Calculated properties

At the r²SCAN level, IrCu₃Al₃ in R3m, no. 160 shows a computed electronic band gap of 0.00 eV.
According to r²SCAN, Zr₅Te₄ in I4/m, no. 87 (-1.6% biaxial strain parallel to (001)) has a computed electronic band gap of 0.00 eV.